Compound & Symmetry & Functional & Result \\
\hline
La2Pd4P3 & I-4m2 & GGA-PBEsol & formation energy from the elements -1.15 eV atom⁻¹ \\
Na2H4InO4Cl & P4/nmm & GGA-PBEsol & static k value 9.0 \\